Computed values

Li2PbGeTe4 in Cm by r2SCAN with spin–orbit coupling => valence spin splitting 13 meV, valence spin splitting coefficient α 0.30 eV Å, conduction spin splitting 280 meV, conduction spin splitting coefficient α 0.58 eV Å
Cs6SF4 in Cmcm by r2SCAN with spin–orbit coupling => valence spin splitting 0.00 meV, valence spin splitting coefficient α 0.00 eV Å, conduction spin splitting 0.00 meV, conduction spin splitting coefficient α 0.00 eV Å
Pb2PdCl6 in P21/c by r2SCAN with spin–orbit coupling => valence spin splitting 0.00 meV, valence spin splitting coefficient α 0.00 eV Å, conduction spin splitting 0.00 meV, conduction spin splitting coefficient α 0.00 eV Å
NaBrF6 in C2/m by r2SCAN with spin–orbit coupling => valence spin splitting 0.00 meV, valence spin splitting coefficient α 0.00 eV Å, conduction spin splitting 0.00 meV, conduction spin splitting coefficient α 0.00 eV Å
C14H14Cl2N2O4 in P-1 by r2SCAN with spin–orbit coupling => valence spin splitting 0.00 meV, valence spin splitting coefficient α 0.00 eV Å, conduction spin splitting 0.00 meV, conduction spin splitting coefficient α 0.00 eV Å
lithium niobite in R3m by r2SCAN with spin–orbit coupling => valence spin splitting 0.00 meV, conduction spin splitting 0.00 meV
PbBiNpO6 in P4_2nm by r2SCAN with spin–orbit coupling => valence spin splitting 1 meV, valence spin splitting coefficient α 0.06 eV Å, conduction spin splitting 2 meV
K4BaGe3O9 in C2 by r2SCAN with spin–orbit coupling => valence spin splitting 2 meV, conduction spin splitting 0.00 meV
NaYCd2O4 in I4/mmm by r2SCAN with spin–orbit coupling => valence spin splitting 0.00 meV, valence spin splitting coefficient α 0.00 eV Å, conduction spin splitting 0.00 meV, conduction spin splitting coefficient α 0.00 eV Å
Ca2Zn2Sb3 in C2/m by r2SCAN with spin–orbit coupling => valence spin splitting 0.00 meV, valence spin splitting coefficient α 0.00 eV Å, conduction spin splitting 0.00 meV, conduction spin splitting coefficient α 0.00 eV Å
AgZnInTe3 in Cm by r2SCAN with spin–orbit coupling => valence spin splitting 7 meV, valence spin splitting coefficient α 0.34 eV Å, conduction spin splitting 2 meV, conduction spin splitting coefficient α 0.33 eV Å
BaUO2(PO4)F in P2_1/c by r2SCAN with spin–orbit coupling => valence spin splitting 0.00 meV, valence spin splitting coefficient α 0.00 eV Å, conduction spin splitting 0.00 meV, conduction spin splitting coefficient α 0.00 eV Å
CsTlGeO4 in P2_1/m by r2SCAN with spin–orbit coupling => valence spin splitting 0.00 meV, valence spin splitting coefficient α 0.00 eV Å, conduction spin splitting 0.00 meV, conduction spin splitting coefficient α 0.00 eV Å
CaHf(PO4)2 in C2/m by r2SCAN with spin–orbit coupling => valence spin splitting 0.00 meV, valence spin splitting coefficient α 0.00 eV Å, conduction spin splitting 0.00 meV, conduction spin splitting coefficient α 0.00 eV Å
TlAuCl3 in C2/m by r2SCAN with spin–orbit coupling => valence spin splitting 0.00 meV, valence spin splitting coefficient α 0.00 eV Å, conduction spin splitting 0.00 meV, conduction spin splitting coefficient α 0.00 eV Å
Cs2YGaI6 in Fm-3m by r2SCAN with spin–orbit coupling => valence spin splitting 0.00 meV, valence spin splitting coefficient α 0.00 eV Å, conduction spin splitting 0.00 meV, conduction spin splitting coefficient α 0.00 eV Å
Rb2Ga3 in I4/mmm by r2SCAN with spin–orbit coupling => valence spin splitting 0.00 meV, valence spin splitting coefficient α 0.00 eV Å, conduction spin splitting 0.00 meV, conduction spin splitting coefficient α 0.00 eV Å
(H3O)BePO4 in Pna2_1 by r2SCAN with spin–orbit coupling => valence spin splitting 0.00 meV, conduction spin splitting 0.00 meV
C10H10N4O2 in P-1 by r2SCAN with spin–orbit coupling => valence spin splitting 0.00 meV, valence spin splitting coefficient α 0.00 eV Å, conduction spin splitting 0.00 meV, conduction spin splitting coefficient α 0.00 eV Å
Ba2AuP in R-3m by r2SCAN with spin–orbit coupling => valence spin splitting 0.00 meV, valence spin splitting coefficient α 0.00 eV Å, conduction spin splitting 0.00 meV, conduction spin splitting coefficient α 0.00 eV Å
Rb2HfSi2O7 in P21/m by r2SCAN with spin–orbit coupling => valence spin splitting 0.00 meV, valence spin splitting coefficient α 0.00 eV Å, conduction spin splitting 0.00 meV, conduction spin splitting coefficient α 0.00 eV Å
Rb4AuOBr in I4mm by r2SCAN with spin–orbit coupling => valence spin splitting 0.00 meV, conduction spin splitting 2 meV, conduction spin splitting coefficient α 0.13 eV Å
C13H14FNO7S in P2_1 by r2SCAN with spin–orbit coupling => valence spin splitting 0.00 meV, conduction spin splitting 0.00 meV
RbGaAl2Cl8 in R-3 by r2SCAN with spin–orbit coupling => valence spin splitting 0.00 meV, valence spin splitting coefficient α 0.00 eV Å, conduction spin splitting 0.00 meV, conduction spin splitting coefficient α 0.00 eV Å
C18H28Cl2F10P2Pd in P-1 by r2SCAN with spin–orbit coupling => valence spin splitting 0.00 meV, valence spin splitting coefficient α 0.00 eV Å, conduction spin splitting 0.00 meV, conduction spin splitting coefficient α 0.00 eV Å
CsKSnO3 in C2/c by r2SCAN with spin–orbit coupling => valence spin splitting 0.00 meV, valence spin splitting coefficient α 0.00 eV Å, conduction spin splitting 0.00 meV, conduction spin splitting coefficient α 0.00 eV Å
InSe3 in P1 by r2SCAN with spin–orbit coupling => valence spin splitting 24 meV, conduction spin splitting 28 meV, conduction spin splitting coefficient α 0.23 eV Å
CuP3O8 in C2/m by r2SCAN with spin–orbit coupling => valence spin splitting 0.00 meV, valence spin splitting coefficient α 0.00 eV Å, conduction spin splitting 0.00 meV, conduction spin splitting coefficient α 0.00 eV Å
LaNpO5 in C2/c by r2SCAN with spin–orbit coupling => valence spin splitting 0.00 meV, valence spin splitting coefficient α 0.00 eV Å, conduction spin splitting 0.00 meV, conduction spin splitting coefficient α 0.00 eV Å
TiP4O12 in C2/c by r2SCAN with spin–orbit coupling => valence spin splitting 0.00 meV, valence spin splitting coefficient α 0.00 eV Å, conduction spin splitting 0.00 meV, conduction spin splitting coefficient α 0.00 eV Å
Rb3Y3HfS8 in R-3m by r2SCAN with spin–orbit coupling => valence spin splitting 0.00 meV, valence spin splitting coefficient α 0.00 eV Å, conduction spin splitting 0.00 meV, conduction spin splitting coefficient α 0.00 eV Å
ScIn2NpO8 in Cmmm by r2SCAN with spin–orbit coupling => valence spin splitting 0.00 meV, valence spin splitting coefficient α 0.00 eV Å, conduction spin splitting 0.00 meV, conduction spin splitting coefficient α 0.00 eV Å